Computed values

A15 V3Pt (Pm-3n), ε_[001] = +3%, uniaxial by WC -> density of states within about 0.2 eV of the Fermi energy 1.389 states/eV per atom
La2ScFeO6 (P4/mmm) by DFT-PBEsol -> density of states within about 0.2 eV of the Fermi energy 0.397 states/eV per atom, spin polarization near the Fermi level -77.85 %, largest on-site spin moment 2.109 Bohr magnetons
TaAsBr (R3m), at 1 GPa by DFT-PBE -> density of states within about 0.2 eV of the Fermi energy 0.505 states/eV per atom
ZrCuSiAs (P4/nmm), +1% biaxial strain in the (001) plane by DFT-r2SCAN -> density of states within about 0.2 eV of the Fermi energy 0.157 states/eV per atom, energy relative to the unstrained structure 2.394 meV per atom, mean in-plane stress σ∥ (positive = tensile) 2.440 GPa
trigonal Ge2Pb3C3Sn2 (P3m1) by SCAN -> density of states within about 0.2 eV of the Fermi energy 0.211 states/eV per atom
monoclinic Ni4SiGe3 (Pm), under an applied pressure of 6 GPa by PW91 -> density of states within about 0.2 eV of the Fermi energy 0.278 states/eV per atom
hexagonal CuPt (P-6m2) by DFT-PBEsol (remark: doubtful) -> density of states within about 0.2 eV of the Fermi energy 0.422 states/eV per atom
tetragonal SnCuO2 (P4mm) by r2SCAN+rVV10 -> density of states within about 0.2 eV of the Fermi energy 0.379 states/eV per atom, average band velocity magnitude at EF 3.716 10⁵ m/s
WAs2 (C2/m), -2.4% biaxial strain in the (010) plane by PW91 -> density of states within about 0.2 eV of the Fermi energy 0.408 states/eV per atom
ZnY6Ag (P-6m2) by DFT-r2SCAN -> density of states within about 0.2 eV of the Fermi energy 0.956 states/eV per atom
trigonal CoNiCu2 (P3m1) by DFT-PBE -> density of states within about 0.2 eV of the Fermi energy 0.661 states/eV per atom, spin polarization near the Fermi level -35.22 %, largest on-site spin moment 1.690 Bohr magnetons
Ti2PtPdSi4 (Pm), -3.6% biaxial strain in the (100) plane by TPSS -> density of states within about 0.2 eV of the Fermi energy 0.394 states/eV per atom, energy relative to the unstrained structure 22.75 meV per atom, mean in-plane stress σ∥ (positive = tensile) -5.814 GPa
Zr3BC2 (I4/mmm), at 16 GPa by PW91 -> density of states within about 0.2 eV of the Fermi energy 0.265 states/eV per atom
monoclinic Ba2Zr2N3F3 (Cm), keeping the Ba2Ti2N3F3 lattice by DFT-PBE (remark: doubtful) -> density of states within about 0.2 eV of the Fermi energy 0.152 states/eV per atom
Cr2CoPb (Fm-3m) by DFT-PBE (remark: doubtful) -> density of states within about 0.2 eV of the Fermi energy 0.826 states/eV per atom, spin polarization near the Fermi level 6.28 %
Li2PdIn (F-43m) by DFT-PBE -> density of states within about 0.2 eV of the Fermi energy 0.365 states/eV per atom, average band velocity magnitude at EF 9.006 10⁵ m/s